Computed values

Task: estimate the WC result for NpS2 (P4/nmm).
Answer: electronic DOS in a window of about ±0.2 eV centered on the Fermi energy 1.850 states/eV per atom, spin polarization around the Fermi energy 83.93 % and maximum atom-resolved spin moment 3.376 Bohr magnetons

In the lab, Al (Fm-3m) shows a shear modulus of 25 GPa and a Young's modulus of 68.9 GPa (wire).
Q: What does DFT (PBEsol) give for hexagonal close-packed aluminium?
A: The electronic DOS in a window of about ±0.2 eV centered on the Fermi energy is 0.428 states/eV per atom, the mean Fermi speed is 14.69 10⁵ m/s, the arithmetic mean of the Voigt and Reuss shear moduli is 23.29 GPa, the modulus of elasticity (Hill average) is 63.65 GPa, the elastic stiffness constant C11 is 122.0 GPa and the elastic stiffness constant C12 is 61.52 GPa.

Q: What does HSE06 hybrid DFT give for Co2MnPd (P4/nmm)?
A: The electronic DOS in a window of about ±0.2 eV centered on the Fermi energy is 0.305 states/eV per atom, the spin polarization around the Fermi energy is -40.29 % and the maximum atom-resolved spin moment is 3.469 Bohr magnetons.

Task: estimate the DFT-LDA result for PtLi8 (I4/mmm).
Answer: electronic DOS in a window of about ±0.2 eV centered on the Fermi energy 0.404 states/eV per atom

Task: estimate the DFT (PBEsol) result for V4GaPb (P4/mmm).
Answer: electronic DOS in a window of about ±0.2 eV centered on the Fermi energy 0.665 states/eV per atom

Q: What does DFT-LDA give for Zr2NbSe3Te3 (P3m1)?
A: The electronic DOS in a window of about ±0.2 eV centered on the Fermi energy is 0.496 states/eV per atom.

Q: What does HSE06 hybrid DFT give for Pt3RhCo6 (P3m1)?
A: The electronic DOS in a window of about ±0.2 eV centered on the Fermi energy is 0.372 states/eV per atom, the spin polarization around the Fermi energy is -15.95 % and the maximum atom-resolved spin moment is 2.301 Bohr magnetons.

Task: estimate the HISS result for ZrFeSi (P4/nmm) (on the lattice of LuFeSi).
Answer: electronic DOS in a window of about ±0.2 eV centered on the Fermi energy 0.283 states/eV per atom